Computed values

When AgPO3 (space group R3m) is calculated with GGA-PBEsol, the theoretical electronic band gap is 1.1 eV.
When Mg2CdZnO4 (space group P3m1) (-2% biaxial strain in the (11-20) plane) is calculated with WC, the theoretical electronic band gap is 0.9 eV.
When Pd2Si (space group P63/mmc) (at 3 GPa) is calculated with AM05, the theoretical electronic band gap is 0.0 eV. In the lab, Pd2Si (P-62m) at ambient pressure shows a band gap of 0 eV (a metal, no gap).
We ran MS2 on Li2TaNbO6 (space group P4/m) (at 10 GPa) and found that its theoretical electronic band gap is 2.4 eV.